{"compound": "amorphous InGaZnO4 (cooled at 3 K/ps)", "system": "O atom (bonded to 2 In, 1 Ga and 1 Zn; 3.20 Å from the defect) at interstitial H (charge -1; as H on metal; nearest metals In at 1.9 Å, Zn at 1.9 Å, Zn at 2.5 Å, In at 3.2 Å and In at 3.3 Å)", "method": "HSE06 on r2SCAN geometries", "remark": "such values missed their lab check; a learned potential made the glass; usually not the lowest form at this charge; includes a lasting rearrangement of the glass", "quadrupole coupling C_Q of ¹⁷O [MHz]": 1.46}